{"formula": "amorphous phase of Y2O3", "case": "one N2 molecule, at one cell's bottleneck, in a ring of 4 Y and 4 O atoms, centred 1.33 Å from the nearest atom of the undisturbed glass, closest contact N to O 2.00 Å", "xc": "PBE0-D3(BJ) on r²SCAN+rVV10 geometries", "remark": "not checked against measurements; a learned potential made the glass; bonds of the glass change; the gas is partly an ion, which semilocal DFT favours; a lower path may be missing", "permeation activation energy EP (maximum along the most favorable pathway through the glass, measured from the free gas) [eV]": 3.73}
{"formula": "amorphous phase of MgSiO3", "case": "one N2 molecule, at one cell's bottleneck, in a ring of 3 Mg, 3 Si and 6 O atoms, centred 1.32 Å from the nearest atom of the undisturbed glass, closest contact N to Mg 2.33 Å", "xc": "PBE0-D3(BJ) on r²SCAN+rVV10 geometries", "remark": "not checked against measurements; a learned potential made the glass; bonds of the glass change; a lower path may be missing; the top is approximate, as no saddle converged", "permeation activation energy EP (maximum along the most favorable pathway through the glass, measured from the free gas) [eV]": 3.33, "energy barrier for diffusion along the easiest path through the glass (highest point minus lowest-energy site) [eV]": 3.28}
{"formula": "hydrogenated amorphous SiC with 42 atomic percent hydrogen (simulated as Si40C44H60)", "case": "one HCl molecule, at one cell's bottleneck, in a ring of 9 Si and 9 C atoms, centred 1.63 Å from the nearest atom of the undisturbed glass, closest contact H to H 1.46 Å", "xc": "r²SCAN+rVV10", "remark": "not checked against measurements; the glass is a bond-switching model; for the intact gas, which may also react with the glass", "permeation activation energy EP (maximum along the most favorable pathway through the glass, measured from the free gas) [eV]": 2.15, "energy barrier for diffusion along the easiest path through the glass (highest point minus lowest-energy site) [eV]": 2.68, "ZPE correction to the activation energy of permeation [eV]": 0.07}
{"formula": "amorphous phase of Sc2O3", "case": "one He atom, at one cell's bottleneck, in a ring of 4 Sc and 4 O atoms, centred 1.5 Å from the nearest atom of the undisturbed glass, closest contact He to O 2.04 Å", "xc": "r²SCAN+rVV10", "remark": "not checked against measurements; a learned potential made the glass", "permeation activation energy EP (maximum along the most favorable pathway through the glass, measured from the free gas) [eV]": 1.36, "energy barrier for diffusion along the easiest path through the glass (highest point minus lowest-energy site) [eV]": 0.90, "ZPE correction to the activation energy of permeation [eV]": 0.08}
{"formula": "borosilicate glass with four B to 15 Si (modelled as Si30B8O72)", "case": "one HF molecule, at one cell's bottleneck, in a ring of 6 Si, 2 B and 8 O atoms, centred 2.03 Å from the nearest atom of the undisturbed glass, closest contact H to O 1.54 Å", "xc": "rev-vdW-DF2 on r²SCAN+rVV10 geometries", "remark": "not checked against measurements; the glass is a bond-switching model", "permeation activation energy EP (maximum along the most favorable pathway through the glass, measured from the free gas) [eV]": 0.22, "energy barrier for diffusion along the easiest path through the glass (highest point minus lowest-energy site) [eV]": 0.70}
{"formula": "amorphous phase of La2Si2O7", "case": "one Ar atom", "xc": "PBE0-D3(BJ) on r²SCAN+rVV10 geometries", "remark": "not checked against measurements; a learned potential made the glass; in some cells one of the path's saddles is unconfirmed, so the barrier may be too low, or what the saddle joins is unconfirmed, or the top is approximate, as no saddle converged", "energy barrier for permeation from the gas phase to the highest saddle point on the most favourable path through the glass, median across 5 simulation cells [eV]": 2.86, "energy barrier for diffusion along the easiest path through the glass (highest point minus lowest-energy site, median of 5 supercells) [eV]": 2.32}
{"formula": "amorphous Nb2O5", "case": "one N2 molecule, at one cell's bottleneck, in a ring of 5 Nb and 5 O atoms, centred 1.98 Å from the nearest atom of the undisturbed glass, closest contact N to O 2.29 Å", "xc": "rev-vdW-DF2 on r²SCAN+rVV10 geometries", "remark": "not checked against measurements; a learned potential made the glass; bonds of the glass change", "permeation activation energy EP (maximum along the most favorable pathway through the glass, measured from the free gas) [eV]": 2.63, "energy barrier for diffusion along the easiest path through the glass (highest point minus lowest-energy site) [eV]": 2.43}
{"formula": "amorphous phase of SnO2", "case": "one N2 molecule", "xc": "PBE0-D3(BJ) on r²SCAN+rVV10 geometries", "remark": "not checked against measurements; a learned potential made the glass; for the intact gas, which may also react with the glass; in some cells a lower path may be missing, or what the saddle joins is unconfirmed, or the top is approximate, as no saddle converged", "energy barrier for permeation from the gas phase to the highest saddle point on the most favourable path through the glass, median across 5 simulation cells [eV]": 4.85, "energy barrier for diffusion along the easiest path through the glass (highest point minus lowest-energy site, median of 5 supercells) [eV]": 3.07}
{"formula": "glassy SiO_x at x = 1.75 (Si40O70 structural model)", "case": "one NH3 molecule, at one cell's bottleneck, in a ring of 8 Si and 8 O atoms, centred 2.12 Å from the nearest atom of the undisturbed glass, closest contact H to O 2.26 Å", "xc": "r²SCAN on r²SCAN+rVV10 geometries", "remark": "not checked against measurements; the glass is a bond-switching model", "permeation activation energy EP (maximum along the most favorable pathway through the glass, measured from the free gas) [eV]": 0.86, "energy barrier for diffusion along the easiest path through the glass (highest point minus lowest-energy site) [eV]": 1.33}
{"formula": "amorphous As2Se3", "case": "one CO molecule, at one cell's bottleneck, centred 2.27 Å from the nearest atom of the undisturbed glass, closest contact C to As 2.84 Å", "xc": "PBE0-D3(BJ) on r²SCAN+rVV10 geometries", "remark": "not checked against measurements; a learned potential made the glass; one of the path's saddles is unconfirmed, so the barrier may be too low; a lower path may be missing", "permeation activation energy EP (maximum along the most favorable pathway through the glass, measured from the free gas) [eV]": 0.63, "energy barrier for diffusion along the easiest path through the glass (highest point minus lowest-energy site) [eV]": 0.91}
{"formula": "amorphous phase of In2O3", "case": "one H2 molecule, at one cell's bottleneck, in a ring of 3 In and 3 O atoms, centred 1.84 Å from the nearest atom of the undisturbed glass, closest contact H to O 1.87 Å", "xc": "r²SCAN on r²SCAN+rVV10 geometries", "remark": "not checked against measurements; a learned potential made the glass; for the intact gas, which may also react with the glass; a lower path may be missing", "permeation activation energy EP (maximum along the most favorable pathway through the glass, measured from the free gas) [eV]": 2.25, "energy barrier for diffusion along the easiest path through the glass (highest point minus lowest-energy site) [eV]": 1.77}
{"formula": "amorphous phase of GeS2", "case": "one Ne atom, at one cell's bottleneck, in a ring of 9 Ge and 8 S atoms, centred 2.4 Å from the nearest atom of the undisturbed glass, closest contact Ne to S 2.84 Å", "xc": "PBE0-D3(BJ) on r²SCAN+rVV10 geometries", "remark": "not checked against measurements; a learned potential made the glass; the top is approximate, as no saddle converged", "permeation activation energy EP (maximum along the most favorable pathway through the glass, measured from the free gas) [eV]": 0.33}